Computed values

Formula  Space group  System  Method  Remark  Result
Os2ErSi2  #139  (100) face, 4.1 Å film  SCAN+rVV10  doubtful  work function Φ 4.6 eV
V7Cr  I4/mmm  -  r²SCAN  -  average DOS within approximately ±0.2 eV of the Fermi level 1.548 states/eV per atom
ErPt  Pnma  -  HSE  -  net magnetization 1.6 μ_B/atom
MgHfTi2O7  C2  neutral O vacancy (site 2 of 4), 33-atom cell, from the pure elements  GGA-PBEsol  -  E_form 6.2 eV
CaLa3Se4  Cmmm  neutral Se vacancy (next to 1 Ca and 5 La), 32-atom cell  r²SCAN  -  average outward breathing displacement of the defect's nearest neighbours 0.006 Å; maximum atomic displacement in the host lattice 0.026 Å
CaTl2Br4  C2/m  -  SevenNet-0 (machine-learned potential)  -  lowest optical-branch frequency at the BZ center (negative for an imaginary mode) 18.86 cm^-1
Bi3SbS2Te4  #6  isolated sheet, 1 layer  LDA  -  calculated band-gap energy 0.5 eV
In7Ag4Au  #38  neutral B in an interstitial position, 24-atom cell, from the pure elements  GGA-PBEsol  -  E_form 1.8 eV
Cu2Pt7  #162  Fe-on-Cu substitution, 1 in 6  GGA-PBEsol  -  substitution energy -0.3 eV
Ni5PdTe4Se4  #44  -  GGA-PBEsol  -  ΔE_f -0.3 eV per atom
ordered In0.5Ga0.5F3  #148  (11-20) face, 10.3 Å film  LDA  -  ionization potential (IP) 10.0 eV
FeCoAs4  P2/m  Ge substituting for As (next to 1 As, 2 Co and 1 Fe), 1 in 16  r²SCAN  doubtful  spin polarization around the Fermi energy 12.87 %; total magnetization of the cell 3 Bohr magnetons; largest local magnetic moment (spin contribution) 0.897 Bohr magnetons